Calculated properties

Crystal  Space group  Case  Theory  Remark  Energy of formation [eV/atom]
Hf2ZrW3N6 (hafnium zirconium tungsten nitride)  P-62m  -  DFT (r2SCAN)  -  -1.06
CsTlVF2Br4  I-4m2  -  DFT (r2SCAN)  -  -1.93
Pd5Cu3  P4/mmm  -  hybrid DFT (HSE06)  -  -0.16
W3Si5C8  P3m1  -  hybrid DFT (HSE06)  doubtful: it includes the strain energy of another functional's geometry  0.22
intermetallic VPd5  Cmmm  -  SOGGA  -  -0.22
MgO10 (magnesium oxide)  P4/mmm  -  rev-vdW-DF2  -  -0.25
Mg4BC  P-3m1  P-3m1 ordering, 100% unlike pairs  r²SCAN+D3(BJ)  doubtful: it includes the strain energy of another functional's geometry  0.04
InGeBi  Pnma  -  TM  doubtful: it includes the strain energy of another functional's geometry  0.14
lutetium arsenate  P21/c  -  DFT (r2SCAN)  -  -2.41
intermetallic PdAg3  P63/mmc  -  DFT (PBEsol)  -  -0.04
CdCoSe2 (cadmium cobalt selenide)  P-4m2  -  RPA@PBEsol  not the ground state; doubtful: it includes the strain energy of another functional's geometry  -0.16
WZrSe3Te  P-3m1  -  r²SCAN+rVV10  -  -0.82
intermetallic Ta3W2Nb  Cmmm  -  DFT (PBEsol)  -  -0.06
CaTiBr5 (calcium titanium bromide)  C2/c  -  N12  -  -1.39
Mg3Y3PtCuAl  P-6  -  MACE-MPA-0 (machine-learned potential)  -  -0.52
intermetallic Sc5PdZn4  P4/mmm  -  DFT (r2SCAN)  -  -0.53
Sc4SnTe3 (scandium tin telluride)  Pm-3m  -  GAM  -  -0.44
MgCo2B2 (magnesium cobalt boride)  I4/mmm  -  MACE-MPA-0 (machine-learned potential)  -  -0.26
intermetallic Pt5Cu  P4/mmm  -  SevenNet-l3i5 (machine-learned potential)  -  -0.07
SrNi3O4 (strontium nickel oxide)  Pm-3n  -  DFT (PBEsol)  -  -1.33
intermetallic ZrTi2Pt  Ama2  -  MACE-MPA-0 (machine-learned potential)  -  -0.55
Sc4RhNi2Zn  R-3m  -  DFT (PBEsol)  -  -0.58
carbon disulphide  Pnma  -  PET-OMat-S+D3(BJ) (machine-learned potential)  -  0.20
InGaAlTe3  Cm  -  DFT (r2SCAN)  doubtful: it includes the strain energy of another functional's geometry  -0.46
SnHfSe4 (tin hafnium selenide)  P-42c  -  DFT (r2SCAN)  -  -0.75
MgHf3N (magnesium hafnium nitride)  Pm-3m  -  DFT-LDA  -  -0.92
Ru3NiSi4 (ruthenium nickel silicide)  R3  -  DFT (PBEsol)  -  -0.66
CuGeIn2O5  P3m1  -  r²SCAN+rVV10  -  -1.19
LaHgPb  P63mc  -  hybrid DFT (HSE06)  -  -0.58
intermetallic Ta4CoNi  Cccm  -  DFT (PBEsol)  -  -0.26
PbMgSSe  R3m  R3m ordering, 25% unlike pairs  hybrid DFT (HSE06)  -  -0.97
Pb4SSe2Te  I-4m2  -  DFT (PBEsol)  -  -0.46